We ran GGA-PBEsol on Co2NiRu3TiW (space group #24) and found that its formation energy is -0.19 eV/atom.

We ran PBEsol+D3(BJ) on BaMg2AuAg (space group I4mm) (remark: doubtful: it includes the strain energy of another functional's geometry) and found that its formation energy is -0.36 eV/atom.

We ran HSE on ZrPdSn (space group Pnma) (remark: doubtful: it includes the strain energy of another functional's geometry) and found that its formation energy is -0.82 eV/atom.

When Pb4S2SeSn2Te3 (space group #38) is calculated with GGA-PBEsol, the formation energy is -0.36 eV/atom.

When CaGe2Pd4 (space group #136) is calculated with GGA-PBEsol, the formation energy is -0.70 eV/atom.

We ran HSE on Ba2CuO4 (space group #139) (remark: doubtful: it includes the strain energy of another functional's geometry) and found that its formation energy is -1.59 eV/atom.

We ran HSE06+D3(BJ) on a free-standing 2D crystal of antimony trisulfide (space group #11) (1 ML) (remark: doubtful: it includes the strain energy of another functional's geometry) and found that its formation energy is -0.16 eV/atom.

When N6TiY5 (space group #12) is calculated with LDA (remark: doubtful: it includes the strain energy of another functional's geometry), the formation energy is -2.10 eV/atom.

When In4AsSb3 (space group I-42m) is calculated with LDA (remark: doubtful: it includes the strain energy of another functional's geometry), the formation energy is -0.10 eV/atom.

We ran GGA-PBEsol on GePt8Si3Zn4 (space group #8) and found that its formation energy is -0.55 eV/atom.

When BaGeS4Sr (space group #11) is calculated with GGA-PBEsol, the formation energy is -1.51 eV/atom.

We ran r2SCAN+D3(BJ)-ATM on HfPt2S6 (space group R-3) and found that its formation energy is -0.90 eV/atom.